[r²SCAN ΔSCF on r²SCAN+rVV10 geometries] bare (111)-oriented copper surface, C atom (in C6H6N; bonded to H and 2 C, and to Cu of the surface) of the adsorbed product of the step aniline → NHPh* + H* (aniline dissociates at a bond to H), coverage 1.14 × 10¹⁴ cm⁻² (remark: not checked against measurements; the product may have lower forms): core-level C 1s binding-energy shift (relative to C bonded to H and 2 C in gaseous aniline, 1.39 and 1.40 Å from its heavy neighbours, after adding the adsorbate-free surface's work function) = -0.74 eV, initial-state part of the C 1s shift (relative to C bonded to H and 2 C in gaseous aniline, 1.39 and 1.40 Å from its heavy neighbours, after adding the adsorbate-free surface's work function) = 1.71 eV, final-state (screening) part of the C 1s shift (relative to C bonded to H and 2 C in gaseous aniline, 1.39 and 1.40 Å from its heavy neighbours, after adding the adsorbate-free surface's work function) = -2.45 eV
[DFT (r2SCAN)] wurtzite AlN doped with In (16.7% of all cation sites), with the dopants restricted to alternating c-planes, stress: 0, cell: Al40In8N48, polarization switching: homogeneous, path: via layered hexagonal (remark: not checked against measurements): switching barrier = 343.5 meV per formula unit, energy of the reversed state relative to the start, with the dopants left in place = 0.1 meV per formula unit, spontaneous polarization (half the charge switched along c) = 131.2 μC/cm²
[ωB97M-V//ωB97X-D3(BJ)] gas-phase dissociation SiCl4(PMe3)⁺ (in loosely held pieces) → SiCl4⁺ + PMe3 (remark: not checked against measurements): dissociation energy at 0 K = 3.93 eV
[ωB97M-V/SMD//B3LYP-D4 with 12 explicit outer waters plus a DLPNO-CCSD(T) correction found without them] ionization equilibrium [NbO(C2H3O2)(OH)2(H2O)] + H2O ⇌ H⁺ + [NbO(C2H3O2)(OH)3(H2O)]⁻ in water, ligand, in any protonation state: acetate (remark: the same calculation in ωB97M-V/SMD missed its lab check; the method's mean absolute error on like measurements is 1.9 log units): pKa at 25 °C = 3.2
[ωB97M-V//ωB97X-D3(BJ)] gas-phase dissociative electron attachment e⁻ + InMe(AsH3) → In(AsH3) + CH3⁻ (remark: not checked against measurements): thermochemical threshold energy at 0 K = 2.31 eV
[hybrid DFT (HSE06)] wurtzite ZnO in P63mc, Ni on Zn's site, charge +1, spin 3/2, about C3v symmetry, nucleus: O with 4 Zn at 1.95 to 1.98 Å, 4.96 Å from the atom with the most spin, mean of 6 alike: isotropic ¹⁷O hyperfine coupling a = -0.44 MHz, axial ¹⁷O hyperfine coupling b (A∥ = a + 2b) = -0.35 MHz, quadrupole coupling eQVzz/h of ¹⁷O = -0.44 MHz, field-gradient asymmetry η = 0.33, net spin on the atom (in its Voronoi cell) = 0.004 electrons, net p spin on the atom (in its PAW sphere) = 0.004 electrons
[PBE0-D3(BJ)] gaseous N2H4: dipole moment = 1.91 D, HOMO energy = -7.24 eV, calculated HOMO-LUMO gap = 6.95 eV, zero-point energy = 141.3 kJ/mol, standard entropy at 298 K = 236 J/(mol K)
[PBEsol ΔSCF on r²SCAN+rVV10 geometries] bare Co(0001), surface Co atom (bonded to 9 Co, and to 2 F of the adsorbate; 0.1 Å above the adsorbate-free surface's top heavy atom) beside reacted XeF2 (split into Xe (with no bond to the surface) and 2 × F (on Co)), coverage 1.19 per nm² (remark: its lab check passed, but had no case like this; its calibration, in a metal, may not carry over; other products may be lower; about the mean of a spin-split line): core-level Co 2p3/2 binding energy (from the Fermi level, calibrated to one measured line) = 778.14 eV
[rev-vdW-DF2] Si-terminated TaSi2(10-12) with an adlayer of Br atoms, supercell area of 1.53 nm² (remark: the surface itself rearranges; at best metastable in rev-vdW-DF2; may be far too high, as forms that rebuild the surface were set aside): work function (11.8 per nm²) = 5.20 eV, mean Bader charge per adsorbate (11.8 per nm²) = -0.50 e
[DD-RSH-CAM] zinc-blende InP in F-43m, Cr on In's site (remark: may be too deep; less sure for a partly filled d or f shell; this method missed its lab check): transition level above valence band (0/-1) = 0.58 eV, transition level below conduction band (0/-1) = 0.87 eV; vs lab value: InP (F-43m): defect level above the valence band 0.94 eV (for Cr, single acceptor (0/-)), defect level below the conduction band 0.39 eV (for Cr, acceptor, substitutional, temperature-dependent resistivity)
[DFT (r2SCAN)] amorphous InGaZnO4, Ga atom (bonded to 4 O; 3.28 Å from the defect) at interstitial H (charge -1; as H on metal; nearest metals Ga at 1.6 Å, Zn at 2.9 Å, Ga at 3.2 Å, In at 3.2 Å and Ga at 3.3 Å) (remark: such values missed their lab check; a learned potential made the glass; usually not the lowest form at this charge): quadrupole coupling C_Q of ⁷¹Ga = 22.1 MHz, field-gradient asymmetry η = 0.40
[r²SCAN+rVV10//rev-vdW-DF2] adsorbate layer of CH3 on CoSi2(111) with Si termination, supercell area of 1.12 nm² (remark: not checked against measurements; lies above a mixture of thinner and denser layers in rev-vdW-DF2): mean adsorption energy per adsorbate (negative if bound) (3.6 per nm²) = -2.34 eV
[PBEsol ΔSCF on r²SCAN+rVV10 geometries] Si0.5Ge0.5(100), with OH on each dimer's Si and H on its Ge, on alternate sides of the row, C atom (in C5H8O2; bonded to 3 H and C; one of 2 alike) of reacted acetylacetone (enol) (inserted into a surface Ge-Si bond), coverage 0.82 per nm² (remark: not checked against measurements; one random arrangement of the alloy; other products may be lower): core-level C 1s binding-energy shift (relative to C bonded to 3 H and C in gaseous Hacac, 1.50 Å from its heavy neighbour) = -2.04 eV
[r²SCAN+rVV10] ScF3(100) (6-fold coordinated site), reaction Sc* + 3 F* + 2 Hacac(g) → Sc vacancy + ScF(acac)2(g) + 2 HF(g) at a top Sc atom (originally bonded to 6 F), 1.62 nm² supercell (remark: this method missed its lab check on which materials etch; includes a rearrangement of the surface; the vacancy's form may be peculiar to r2SCAN+rVV10): overall reaction energy per atom removed = 3.37 eV
[RPBE//r²SCAN+rVV10] (101) face of low cristobalite (SiO2) bearing 4.9 F atoms per nm², etch step (*O)2SiF2 + H2O(g) → (*O)SiF2(OH) + *OH (H2O breaking the Si-O back bond; once the site has reacted with 1 HF), cell area 1.63 nm² (remark: not checked against measurements): adsorption energy before reaction (negative if bound) = 0.09 eV, reaction energy (from the separated reactants to the product) = 0.39 eV, reaction energy (from the separated reactants to the product, at the best site found) = -0.02 eV
[ωB97M-V without VV10//ωB97X-D3(BJ)] gaseous SeF6, name: selenium hexafluoride: dipole moment = 0.00 D
[rev-vdW-DF2 with spin-orbit coupling] a 4-layer stack of MoS2 in AbA BcB CaC BcB stacking, sites lettered from the bottom, anions in capitals (remark: not checked against measurements): share of the conduction band minimum on layer 1 from the bottom = 29 %, share of the conduction band minimum on layer 2 from the bottom = 39 %, share of the conduction band minimum on layer 3 from the bottom = 22 %, share of the conduction band minimum on layer 4 from the bottom = 10 %
[r²SCAN+rVV10] surface-hydroxylated (0001) α-Al2O3 (areal density of bridging OH = 15.3 nm⁻²), Hf atom (bonded to 4 O, and to O of the surface) of intact adsorbed Hf(OEt)4, coverage 0.73 × 10¹⁴ cm⁻²: shortest bond length Hf-O = 1.93 Å, longest bond length Hf-O = 2.00 Å, bond length Hf-O (to the surface) = 2.28 Å, height above the adsorbate-free surface's top heavy atom = 2.5 Å
[HSE06 on r²SCAN+rVV10 geometries] unsupported 6-cation-layer (001) slab cleaved from ferroelectric o-HfO2 (Pca21), polar axis [001], 2 HF added to each side of the 26 Å² surface cell, positive and negative refer to the as-cut polarization (remark: not checked against measurements; the film left that phase as it relaxed, and what it became depends on the search): excess energy per surface area (mean of both faces, relative to the crystal and free HF at 0 K) = -1.057 J/m², energy relative to the bulk monoclinic (P21/c) phase and free HF at 0 K = -215.7 meV per cation
[PBEsol on r²SCAN+rVV10 geometries] TiO2 anatase, (001) film coherently strained by -2% in plane, I41/amd, crystal frame of undistorted anatase with a ≤ b (remark: not checked against measurements): mean Born effective charge of Ti along a = 6.56 e, mean Born effective charge of Ti along b = 6.56 e, mean Born effective charge of Ti along c = 5.57 e, mean Born effective charge of O along a = -3.28 e, mean Born effective charge of O along b = -3.28 e, mean Born effective charge of O along c = -2.78 e
[rev-vdW-DF2] Ir(acac)(CO)2 adsorbed on Ir(111) precovered with 11.2 Al per nm², 1.61 nm² cell, acac: acetylacetonate (remark: this method missed its lab check on clean surfaces; the surface itself rearranges; a bond is so stretched that an adsorbate may be little more than its pieces; the layer rearranges into a higher form than its reference, and a lower one may exist; it may split as it lands; the search may have missed a lower arrangement of the layer): adsorption energy (negative if bound) = -3.89 eV
[RPBE//r²SCAN+rVV10] H-covered Si(110) surface, apart from the reacting sites, reaction AsH2C(CH3)3(g) → AsHC(CH3)3* + H* (dissociative adsorption) at two bonded surface atoms (bare Si and bare Si), 1.25 nm² supercell (remark: not checked against measurements): adsorption energy before reaction (negative if bound) = -0.25 eV, reaction energy (from the separated reactants to the product) = -1.34 eV, reaction energy (from the separated reactants to the product, at the best site found) = -1.64 eV
[DFT (r2SCAN)] the Σ7 (111) twist grain boundary in diamond-cubic Ge (remark: not checked against measurements; may depend on the cell's size): work of separation = 1.92 J/m²
[rev-vdW-DF2] elementary step CH2CCH2* + * → CH2CCH* + H* on Ru(0001): C-H distance in the transition state (breaking bond) = 1.62 Å, magnitude of the transition state's imaginary frequency (rigid slab) = 834 cm-1, net Bader charge on the adsorbate in the transition state = -0.58 e, zero-point correction to the forward barrier = -0.12 eV
[HSE06 at r²SCAN's lattice] cubic yttrium oxide in No. 206, germanium–nitrogen complex (Ge_{Y}–N_{O}), C1 geometry, q = +4: mean distance from N to 2 O neighbours (for the defect's N) = 1.441 Å
[RPBE ΔSCF on r²SCAN+rVV10 geometries] NiSi(010) (clean surface, Pnma indexing, b = shortest axis), surface Ni atom (bonded to 6 Si; 1.4 Å below the surface's top heavy atom; one of 4 alike) (remark: its lab check passed, but had no case like this; the thin slab distorts; the surface is metastable, as it has a lower form): core-level Ni 2p3/2 binding-energy shift (relative to the substrate's own line) = -0.24 eV
[DFT (PBEsol)] orthorhombic Al3Ni in No. 62, hop of a host Ni atom into an adjacent Ni vacancy, hop length 4.07 Å, hop vector (0.26, 0.5, 0.11) in units of the lattice vectors a, b, c (remark: not checked against measurements; the jump passes through an intermediate minimum): energy barrier = 2.82 eV
[optB86b-vdW] 4-layer stack of InSe in AbbA BccB CbbC BccB stacking, stacking listed bottom to top, anions in uppercase (remark: not checked against measurements): spacing between the facing atomic planes of layers 1 and 2 (from the bottom) = 3.010 Å, spacing between the facing atomic planes of layers 2 and 3 (from the bottom) = 3.073 Å, spacing between the facing atomic planes of layers 3 and 4 (from the bottom) = 3.077 Å
[DD-RSH-CAM] α-aluminum fluoride in No. 167, magnesium-for-aluminum substitution (Mg_{Al}) (remark: a lower state may be missing; the carriers may be the host's own; a charge may not be stable; the host's gap may be too wide; this method missed its lab check): transition level above valence band (+1/0) = 3.40 eV, transition level below conduction band (+1/0) = 12.12 eV
[LDA on r²SCAN+rVV10 geometries] V_O at the 180° (100) DW in polar o-phase Hf0.5Zr0.5O2 (Pca2_1), with the tetragonal pattern reversed and the polar layers in register, cations ordered in planes that alternate along c, charge +2, defect at (0.25, 0.75, 0.25) of the non-polar parent's cell, 3-fold O site, one defect per 51 Å² of wall, wall moving with oxygen crossing the cation plane (remark: not checked against measurements; the wall slides freely from some places; the top may be too high, as the path runs back on itself; a well on the path isn't counted; uncorrected for its images' field, which can attract the wall): highest overall climb for the wall to pass the defect (easier direction) = 1.146 eV, highest overall climb for the wall to pass the defect (harder direction) = 1.217 eV
[r²SCAN+rVV10] GaEt3 adsorbed on a free monolayer of h-BN, adsorbed as the whole molecule, 0.74 per square nanometre (remark: not checked against measurements): adsorption energy (negative if bound) = -0.68 eV
[r²SCAN+rVV10] wurtzite-structure Zn0.67Mg0.33O with 8.33% cation-site occupancy by aluminum and 4.17% charge-compensating metal-site vacancies, fully relaxed Zn26Mg16Al4O48 supercell, one special quasi-random structure: mean Born effective charge of Zn (perpendicular to c) = 1.98 e, mean Born effective charge of Zn (along c) = 2.04 e, mean Born effective charge of Mg (perpendicular to c) = 1.90 e, mean Born effective charge of Mg (along c) = 1.98 e, mean Born effective charge of Al (perpendicular to c) = 2.67 e, mean Born effective charge of Al (along c) = 2.69 e